Computed values

Within HSE06 on r2SCAN geometries, an O atom (bonded to 1 In, 1 Ga and 1 Zn at 1.82 to 2.17 Å) in low-density amorphous structure of InGaZnO4 at 4.75 grams per cubic centimetre (sample 5, generated by quenching, no defect introduced) (remark: such values missed their lab check; a learned potential made the glass) is found to have an electric quadrupole coupling constant C_Q of the O-17 nucleus of 4.02 MHz.